DFT results

- amorphous In-Ga-Zn oxide (In:Ga:Zn = 1:1:4), O vacancy with one H 2.2 Å away (charge 0; as H on metal; the missing O was bonded to 4 Zn; the metals nearest to the vacant site are Zn at 1.5 Å, Zn at 2.3 Å, Zn at 2.9 Å, Zn at 3.1 Å and Zn at 3.2 Å): hybrid DFT (HSE06) (remark: not checked against measurements; a learned potential made the glass; it may ionize in a larger cell) relative energy E_rel (zero at the mean of the two neighboring charge states, positive for a never-stable form) 0.71 eV
- In-Ga-Zn oxide (amorphous, 1:3:2 metal atomic ratio), interstitial H (charge 0; as H on metal; nearest metals Zn at 1.6 Å, In at 2.2 Å, Ga at 2.5 Å, Ga at 3.1 Å and Ga at 3.2 Å): hybrid DFT (HSE06) (remark: not checked against measurements; a learned potential made the glass; the structure isn't a minimum in HSE06) ½[ε(q+1/q) − ε(q/q−1)], positive if this form is never stable, counting only the hydride at -1 3.16 eV
- amorphous InGaZnO4 (a-InGaZnO4), O vacancy with one H 2.7 Å away (charge 0; as H on metal; the missing O was bonded to 1 In, 1 Ga and 1 Zn; the metals nearest to the vacant site are In at 2.0 Å, Zn at 2.1 Å, Zn at 2.3 Å, Zn at 3.1 Å and In at 3.2 Å): hybrid DFT (HSE06) (remark: not checked against measurements; a learned potential made the glass; the structure isn't a minimum in HSE06; it may ionize in a larger cell) relative energy E_rel (zero at the mean of the two neighboring charge states, positive for a never-stable form) 0.59 eV
- amorphous Ga2O3 (a-Ga2O3), interstitial H (charge 0; as a hydroxyl; nearest metals Ga at 2.4 Å, Ga at 2.6 Å, Ga at 2.6 Å, Ga at 3.2 Å and Ga at 3.2 Å): hybrid DFT (HSE06) (remark: not checked against measurements; a learned potential made the glass) ½[ε(q+1/q) − ε(q/q−1)], positive if this form is never stable, counting only the hydride at -1 0.62 eV
- non-crystalline In-Zn oxide of metal composition In:Zn = 1:2, interstitial H (charge 0; as H on metal; nearest metals Zn at 1.8 Å, Zn at 1.8 Å, In at 3.0 Å, In at 3.1 Å and Zn at 3.2 Å): hybrid DFT (HSE06) (remark: not checked against measurements; a learned potential made the glass; the structure isn't a minimum in HSE06) ½[ε(q+1/q) − ε(q/q−1)], positive if this form is never stable, counting only the hydride at -1 2.28 eV
- non-crystalline In-Zn oxide of metal composition In:Zn = 1:5, interstitial H (charge 0; as H on metal; nearest metals Zn at 1.7 Å, Zn at 1.7 Å, In at 2.8 Å, Zn at 3.0 Å and In at 3.0 Å): hybrid DFT (HSE06) (remark: not checked against measurements; a learned potential made the glass; the structure isn't a minimum in HSE06) ½[ε(q+1/q) − ε(q/q−1)], positive if this form is never stable, counting only the hydride at -1 2.94 eV